Calculated properties

IrCuAl (P3m1), at 9 GPa
functional: MACE-MPA-0 (machine-learned potential)
cell volume per atom: 13.1 A^3/atom

Li2 Nb1 O6 Ta1 (R3, #146)
functional: GGA-PBEsol
cell volume per atom: 10.5 A^3/atom

Ca1 O6 Ru2 Sr1 (Imm2, #44)
functional: GGA-PBEsol
cell volume per atom: 11.6 A^3/atom

C1 Ca1 Ni3 (Pm-3m, #221)
functional: GGA-PBE
cell volume per atom: 12.4 A^3/atom